Computed values

| Formula | Space group | System | Functional | Remark | Debye temperature (elastic) [K] |
|---|---|---|---|---|---|
| MgGa2Se2S2 | C2 | - | r2SCAN | - | 279.9 |
| CaSb4 | P21/c | - | PBEsol | - | 130.5 |
| Sr2Se3 | P-1, No. 2 | - | LDA | - | 210.0 |
| Ge3Se | Cmcm, No. 63 | - | PBEsol | - | 246.8 |
| Be8ZrTa3 | Fmmm, No. 69 | - | HSE06 | - | 607.4 |
| Co3Ga2B2 | Cmmm | - | r2SCAN | - | 463.2 |
| Y2FeNiGe4 | Amm2 | - | HSE06 | - | 318.1 |
| HfAl2F8 | C2/m, No. 12 | in the unit cell of HfGa2F8 | r2SCAN | - | 368.9 |
| FrRb2Ag3Sb2 | R-3m, No. 166 | - | PBEsol | - | 134.6 |
| CaCuAs | P-6m2, No. 187 | - | LDA | - | 370.4 |
| Sr2Bi2O7 | C2/m | - | r2SCAN | - | 224.5 |
| CuInSbS4 | Imma, No. 74 | - | r2SCAN | - | 303.2 |
| B2AsSb | R3m, No. 160 | - | PBEsol | - | 547.8 |
| CdNi2 | Pnma, No. 62 | - | MACE-MPA-0 (machine-learned potential) | - | 314.7 |
| In2Ga3As2P3 | Imm2, No. 44 | - | SevenNet-0 (machine-learned potential) | - | 272.5 |
| Mg5ZnS2Te4 | P3m1 | - | PBEsol | - | 215.7 |
| MgGe2 | R-3m, No. 166 | - | r2SCAN | - | 323.1 |
| La4Au3Li | Pmm2, No. 25 | in the unit cell of La4Au3Zn | PBEsol | - | 103.1 |
| MgCdTe2 | P-4m2 | - | r2SCAN | - | 176.3 |
| NaIn3As2S2 | P-4m2, No. 115 | - | PBEsol | - | 207.9 |
| Hf2NbGa | Cmcm, No. 63 | in the unit cell of Hf2NbAl | PBEsol | - | 259.2 |
| Cd5Ir6Al | Immm, No. 71 | - | r2SCAN | - | 275.8 |
| MgLa3O | Pmmm, No. 47 | - | r2SCAN | - | 232.1 |
| MgCd4S3Se2 | R3m, No. 160 | - | r2SCAN | - | 215.3 |
| Mg2PtPd3 | Cmmm | - | PBEsol | - | 308.6 |
| Al6NP4As | P3m1 | - | PBEsol | - | 460.7 |
| Cd3ZnSeTe3 | P3m1, No. 156 | - | PBEsol | - | 174.9 |
| MgMnCo2 | R-3m, No. 166 | in the unit cell of MgMnRh2 | PBEsol | doubtful | 372.2 |
| InGeO3 | P-31m, No. 162 | - | r2SCAN | - | 411.1 |
| MgIn2Se2Te2 | C2, No. 5 | - | r2SCAN | - | 179.9 |
| Cs2Rb2Mg4Sb3As | I4mm, No. 107 | - | HISS | - | 187.6 |
| In3Al2N2As3 | Imm2 | - | PET-MAD-S 1.6+D3(BJ) (machine-learned potential) | - | 333.2 |